compound; case; method; remark; core-level C 1s binding-energy shift (relative to C bonded to 3 H and C in gaseous APTES) [eV]
amorphous SiO2 bearing 4.1 silicon-bound CH3 groups per square nanometer; "C atom (in a molecule with no bond to the surface; bonded to 3 H and C; 1.5 Å above the adsorbate-free surface's top heavy atom) of intact adsorbed (3-aminopropyl)triethoxysilane, coverage 0.69 per nm²"; PBEsol ΔSCF on r²SCAN+rVV10 geometries; "not checked against measurements; one small patch, and a learned potential made the glass"; -0.93